DFT results

rev-vdW-DF2 gives TiWCN in I41md, no. 109 a near-Fermi-level density of states (DOS, window half-width ≈ 0.2 eV) of 0.496 states/eV per atom.